Simulation summary

(111)-cut slab of cubic HfO2 (P-43m) with 5 cationic layers and vacuum on both sides, with 4 H2O taken up on each face per 44 Å² cell by PBEsol on r²SCAN+rVV10 geometries (remark: not checked against measurements; the film left that phase as it relaxed, and what it became depends on the search; some molecules are loosely bound and turn easily; sensitive to the arrangement of H) -> absolute electrostatic potential energy difference between the vacuum regions on either side of the slab 0.49 eV
substrate-free ZrO2 film with a thickness of 6 cation layers, cut parallel to the (100) plane of the polar Pca21 crystal, polar axis c, with 1 HCl taken up on each face per 26 Å² cell by LDA on r²SCAN+rVV10 geometries (remark: not checked against measurements; sensitive to the arrangement of H) -> absolute electrostatic potential energy difference between the vacuum regions on either side of the slab 0.00 eV
a free-standing (001) film of 6 cation layers cut from monoclinic (P21/c) Hf0.5Zr0.5O2, Hf and Zr in alternate planes, with 2 HCl taken up on each face per 27 Å² cell by HSE06 on r²SCAN+rVV10 geometries (remark: not checked against measurements; sensitive to the arrangement of H) -> absolute electrostatic potential energy difference between the vacuum regions on either side of the slab 0.17 eV, change in ionization potential relative to the bare film (from the bulk VBM, averaged over both surfaces) 1.33 eV